FeHfTaO6 [P-42_1m] by PBE → D_calc 7.96 g/cc, formation energy ΔEcp relative to the most competing phases 43 meV atom⁻¹, cohesive energy of the solid 6.81 eV atom⁻¹
He2NiFeF6 [P4/mmm] by r2SCAN+U → D_calc 3.57 g/cc, formation energy ΔEcp relative to the most competing phases 65 meV atom⁻¹, density of states at the Fermi energy 0.10 per eV per atom
LuSn2NbO6 [I4/m] by r²SCAN → D_calc 7.28 g/cc, cohesive energy of the solid 5.77 eV atom⁻¹
CrTaO4 [I4_1md] by r2SCAN+U → D_calc 7.54 g/cc, formation energy ΔEcp relative to the most competing phases -21 meV atom⁻¹
Li2MnVF6 [R3] by r2SCAN+U → D_calc 3.42 g/cc, formation energy ΔEcp relative to the most competing phases 42 meV atom⁻¹
Cs2O3(ClO4) [Amm2] by r²SCAN → D_calc 3.52 g/cc, formation energy ΔEcp relative to the most competing phases 46 meV atom⁻¹, cohesive energy of the solid 2.97 eV atom⁻¹
LiBaP7 [P-1] by r²SCAN → D_calc 2.42 g/cc, formation energy ΔEcp relative to the most competing phases 59 meV atom⁻¹, cohesive energy of the solid 3.53 eV atom⁻¹
D019 MoRh3 by PBE → D_calc 11.76 g/cc, formation energy ΔEcp relative to the most competing phases -157 meV atom⁻¹, cohesive energy of the solid 6.13 eV atom⁻¹, density of states at the Fermi energy 0.89 per eV per atom
AgMgVO4 [R-3] by r²SCAN → D_calc 4.26 g/cc, formation energy ΔEcp relative to the most competing phases 38 meV atom⁻¹, cohesive energy of the solid 5.15 eV atom⁻¹
U5Ga3N [P6_3/mcm], spin polarization neglected by r²SCAN → D_calc 13.62 g/cc, cohesive energy of the solid 4.70 eV atom⁻¹, density of states at the Fermi energy 1.708 per eV per atom
BeSiF6 [Fm-3m] by r²SCAN → D_calc 3.11 g/cc, formation energy ΔEcp relative to the most competing phases 124 meV atom⁻¹, cohesive energy of the solid 5.02 eV atom⁻¹
ScAlSi [I4/mmm] by r²SCAN → D_calc 3.22 g/cc, formation energy ΔEcp relative to the most competing phases 29 meV atom⁻¹, cohesive energy of the solid 4.69 eV atom⁻¹, density of states at the Fermi energy 0.41 per eV per atom
Rb2MnF5 [I4mm] by r2SCAN+U → D_calc 3.47 g/cc, formation energy ΔEcp relative to the most competing phases 82 meV atom⁻¹
CsNaFe2O4 [Pma2] by r²SCAN → D_calc 4.05 g/cc, formation energy ΔEcp relative to the most competing phases 31 meV atom⁻¹, cohesive energy of the solid 4.56 eV atom⁻¹
α-LiBi by r²SCAN → D_calc 7.50 g/cc, formation energy ΔEcp relative to the most competing phases 17 meV atom⁻¹, cohesive energy of the solid 2.33 eV atom⁻¹, density of states at the Fermi energy 0.31 per eV per atom; vs experiment: density = 7.43 g/cm³ (tetragonal, X-ray)
Mg5Zr [P-62m] by r²SCAN → D_calc 2.62 g/cc, formation energy ΔEcp relative to the most competing phases 130 meV atom⁻¹, cohesive energy of the solid 2.24 eV atom⁻¹, density of states at the Fermi energy 0.64 per eV per atom
Zn2AlGe2As5 [C2] by r²SCAN → D_calc 4.97 g/cc, formation energy ΔEcp relative to the most competing phases 16 meV atom⁻¹, cohesive energy of the solid 3.16 eV atom⁻¹
CsLi5S3 [C2/m] by PBE → D_calc 2.34 g/cc, formation energy ΔEcp relative to the most competing phases 46 meV atom⁻¹, cohesive energy of the solid 3.25 eV atom⁻¹
Mg3Ni4O8 [R-3m] by r2SCAN+U → D_calc 5.03 g/cc, formation energy ΔEcp relative to the most competing phases -3 meV atom⁻¹
KCu2NbS4 [Ama2] by r2SCAN+rVV10 → D_calc 3.53 g/cc, formation energy ΔEcp relative to the most competing phases -10 meV atom⁻¹, cohesive energy of the solid 4.51 eV atom⁻¹
Sr2FeO4 [Cmce] by r2SCAN+U+rVV10 → D_calc 5.35 g/cc, formation energy ΔEcp relative to the most competing phases -23 meV atom⁻¹
VBrCl2 [P-1] by r2SCAN+U → D_calc 3.17 g/cc, formation energy ΔEcp relative to the most competing phases 1 meV atom⁻¹
K2La2Ti3O10 [I4/mmm] by r²SCAN → D_calc 4.89 g/cc, cohesive energy of the solid 6.38 eV atom⁻¹
YCr4Fe8 [I4/mmm] by PBEsol → D_calc 8.03 g/cc, density of states at the Fermi energy 1.28 per eV per atom
Rb5Pb2Cr4O8 [Cm] by r2SCAN+rVV10 → D_calc 4.43 g/cc, formation energy ΔEcp relative to the most competing phases 76 meV atom⁻¹, cohesive energy of the solid 4.31 eV atom⁻¹, density of states at the Fermi energy 0.23 per eV per atom
BaTe2 [I4/mcm] by r²SCAN → D_calc 5.49 g/cc, formation energy ΔEcp relative to the most competing phases -16 meV atom⁻¹, cohesive energy of the solid 3.62 eV atom⁻¹
AlCrSbO6 [C2/m] by r2SCAN+U → D_calc 5.46 g/cc, formation energy ΔEcp relative to the most competing phases 25 meV atom⁻¹, density of states at the Fermi energy 0.17 per eV per atom
Co5Ga3 [Cmmm] by r²SCAN → D_calc 9.03 g/cc, formation energy ΔEcp relative to the most competing phases 4 meV atom⁻¹, cohesive energy of the solid 4.16 eV atom⁻¹, density of states at the Fermi energy 0.27 per eV per atom
CuZn(OH)3Cl [P2_1/m] by r2SCAN+rVV10 → D_calc 3.65 g/cc, formation energy ΔEcp relative to the most competing phases 1 meV atom⁻¹, cohesive energy of the solid 3.68 eV atom⁻¹
Ac2O2(NO3)I [Pc], spin polarization neglected by r2SCAN+rVV10 → D_calc 6.88 g/cc, cohesive energy of the solid 5.42 eV atom⁻¹
Y2Co3Sn [P6_3/mmc] by PBEsol → D_calc 7.88 g/cc, density of states at the Fermi energy 0.60 per eV per atom
ZnMn6O7 [R-3] by r2SCAN+U → D_calc 5.58 g/cc